{"formula": "the gas-phase reaction Si3H8 + NH3 → SiH(SiH3)2(NH2) + H2", "xc": "r²SCAN-D4//PBE0-D3(BJ)", "remark": "not checked against measurements; the barrier from the reactants' complex may be much higher", "apparent enthalpy barrier of the single step at 298 K, relative to infinitely separated reactants [kJ/mol]": 139.5}
{"formula": "adsorbate layer of NH2 on Si-terminated RhSi(011) with the MnP structure (axes c > a > b)", "case": "1.58 nm² cell", "xc": "r²SCAN+rVV10//rev-vdW-DF2", "remark": "not checked against measurements; lies above a mixture of thinner and denser layers in rev-vdW-DF2", "average formation energy per adsorbate at a coverage of 6.3 nm⁻², relative to gas-phase NH3 and H2 [eV]": -0.70}